Computed values

Calculations on InGaHfCl6 in P312 with r2SCAN+rVV10 yield an ab-plane hole mass of 1.1 m_0 and an effective hole mass along the crystallographic c axis of 8.4 m_0.

With r2SCAN+U, we obtain for Cu2Ti3Nb(PO4)6 in R3 a pressure coefficient of the band gap dE_g/dP of -6.2 meV/GPa, a calculated dE_g/d ln V of 0.72 eV, a calculated slope of the minimum direct gap vs. ln(V/V0) of 0.53 eV and a bulk modulus B of 116 GPa.

With r²SCAN, we obtain for Ta2Ga3Al in C2/m a total DOS at the Fermi energy calculated with SOC of 0.29 per eV per atom.

With r²SCAN, we obtain for La2BeSiN in P21/m a N 2p electron count per atom (filled states) of 4.0 and a centroid of the occupied N 2p PDOS (EF = 0) of -3.42 eV.

Calculations on Ca2CoCuN in P4/mmm with r²SCAN yield a principal component of the electric field gradient at the calcium site of -5.06 ×10²¹ V/m², a quadrupole asymmetry parameter for calcium of 0.03, an unsigned quadrupole coupling constant (QCC) of Ca of 4.99 MHz, a highest ν_NQR(Ca) of 1.07 MHz, a principal component of the electric field gradient at the cobalt site of -0.58 ×10²¹ V/m² and a quadrupole asymmetry parameter for cobalt of 0.00.

With r2SCAN + SOC, we obtain for CH7N3O4S in P2_1/c a spin-orbit-induced spin splitting in the valence band of 0.00 meV, a k-linear spin-splitting coefficient of the valence band of 0.00 eV Å, a conduction band spin-splitting energy of 0.00 meV and a k-linear conduction-band spin-splitting coefficient of 0.00 eV Å.

Calculations on Fr2NaCmCl6 in Fm-3m with r2SCAN+rVV10 shifted to the HSE06 gap yield a refractive index in the long-wavelength limit of 1.69, an ion-clamped dielectric constant of 2.85, a real refractive index (589 nm) of 1.71, an Abbe coefficient of 50, an energy at which direct absorption first reaches 1 per micrometre of 6.35 eV and a calculated energy difference ΔE (absorption onset minus band gap) of 0.16 eV.

Calculations on ThSe3 (thorium triselenide) in P2_1/m with r2SCAN+rVV10 yield a Th 6d electron count per atom (filled states) of 2.3, a Th 5f electron count per atom (filled states) of 0.6, a band center ε_5f − E_VBM of occupied Th states of -1.28 eV, a Se 4p electron count per atom (filled states) of 4.3 and a band center ε_4p − E_VBM of occupied Se states of -2.06 eV.